Computed values

2H-MoSe2, interstitial boron by HSE06 -> closest boron–molybdenum distance, charge state +1 1.98 angstrom, closest boron–molybdenum distance, charge state -1 2.12 angstrom